DFT results

Formula; Space group; Theory; Remark; Electron affinity Eea calculated with a semilocal XC functional [eV]; Ionization potential (semilocal DFT) [eV]
MgBeSn2As4(110) surface; I-4, tetragonal; r2SCAN+rVV10; "from the mean of two faces 0.4 eV apart; about 0.3 eV less on a face of like energy"; 4.28; 5.20
LaAlTeO6(10-12) surface; P-31c, trigonal; r2SCAN+rVV10; -; 3.23; 7.75
TlIn7P8S32(110) surface; P-4, tetragonal; r2SCAN+rVV10; -; 4.80; 6.81
La(SH)2Cl(100) surface; P2_1/m, monoclinic; r2SCAN+rVV10; about 0.4 eV less on a face of like energy; 3.42; 6.41
La3BiO6(0001) surface; R-3, rhombohedral; r²SCAN; -; 0.62; 3.74
Cd(OH)F(10-10) surface; P6_3mc, hexagonal; r2SCAN+rVV10; "a learned potential puts a cut that couldn't be used 0.06 J/m² lower; the crystal distorts in a learned potential"; 4.23; 6.81
NaCl-type LuN(100) surface; -; r2SCAN+rVV10; -; 3.28; 3.41
marcasite-type NiSe2(101) surface; Pnnm, orthorhombic; r2SCAN+rVV10; about 0.3 eV more on a face of like energy; 4.68; 4.83